First-principles data

## monoclinic Se2TeZn3 [Cc]
PET-OMAD-S (machine-learned potential) results
bulk modulus: 57 GPa